Simulation summary

formula	symmetry	case	theory	result
HgAg₂GeS₂Te₂	C2	-4.5% strain along the [010] axis, no transverse cell relaxation	MACE-MPA-0 (machine-learned potential)	strain energy per atom 7.770 meV per atom; σ_uniaxial (tensile > 0) -1.959 GPa
NbTaC₂	P6̄m2	-	MACE-MPA-0 (machine-learned potential)	formation enthalpy -0.44 eV atom⁻¹